Computed values

Crystal, Space group, Method, Result
Ag2AsPSe4, P1, r2SCAN + SOC, valence spin splitting 27 meV; conduction spin splitting 69 meV
K2MnFeCl6, No. 87, r2SCAN+U shifted to the HSE06 gap, refractive index at 589 nm (across c) 1.77; refractive index at 589 nm (along c) 1.79
Co2Rh4Ir5, No. 12, r2SCAN, states at Fermi level with spin-orbit coupling 1.07 per eV per atom; cohesive energy with spin-orbit coupling 5.65 eV/atom
Cs3KRe2O8, C2/m, r2SCAN, volume 22 Å³/atom